compound	space group	system	theory	magnetic moment per atom [μB per atom]
GaVS2Se2	#6	+1.2% shear strain between [001] and [010]	DFT (LDA)	0.00
Mo2NiCo	#156	-	DFT (r2SCAN)	0.39
V10BSi6	#162	-	DFT (PBE)	0.00
Mg4VN4	P-43m	-2.4% biaxial strain in the (110) plane	DFT (PBEsol)	0.11
WCo2Al	#225	spins alternating (111) planes	DFT (LDA)	0.00
RbMnTe2	#119	+1% biaxial strain in the (100) plane	DFT (PBE)	1.00
CoAg	#194	-	DFT (r2SCAN)	0.93
FePtNi6	Pmm2	-	DFT (LDA)	0.85
PVSe4	#187	-	PBE+D3(BJ)	0.16
Ba4Mg3Fe2As6	#63	-	DFT (PBE)	0.01
PbVO3	#99	+2.25% biaxial strain in the (001) plane	hybrid DFT (HSE06)	0.00
FeC2N2S2	P-1	-	rVV10	0.00
FeCo3	P4/mmm	-1% biaxial strain in the (001) plane	rev-vdW-DF2	1.78
LuNi5	P6/mmm	+2.4% biaxial strain in the (11-20) plane	WC	0.25
FeSe	P63/mmc	+1.5% uniaxial strain along [1-100]	DFT (LDA)	0.81
CoPb3S4	#65	on the lattice of SnPb3S4	DFT (PBEsol)	0.37